Calculated properties

We ran DFT-PBEsol on CdHgSSe (space group R3m) (+2.4% uniaxial strain along [0001], other dimensions held) and found that its computed band gap is 0.00 eV.